[PBEsol+SOC] Zr3Hg (space group Pm-3n): highest phonon energy ħω_max = 31 meV